Calculations on the initial uptake of SiH4 with no inhibitor on hydrogen-terminated silicon (100) (2×1, one hydrogen per dimer atom) compared to amorphous SiO2 with 4.1 OH groups per square nanometer (at 10 Pa precursor) with transition-state theory on HSE06-D3(BJ)//r2SCAN+rVV10 (no better than guessing on published processes) (remark: r2SCAN+rVV10 missed its lab check on sticking probabilities; first steps on ideal surfaces, not a film's selectivity; one patch of a glass that a learned potential made; the slab has a lower form; this approach missed its lab check on selectivity) yield a log10 uptake selectivity (rate on H-terminated Si over rate on SiO2) at 400 °C of -5.1, a log10 uptake selectivity (rate on H-terminated Si over rate on SiO2) at 500 °C of -4.2 and a log10 uptake selectivity (rate on H-terminated Si over rate on SiO2) at 600 °C of -3.7.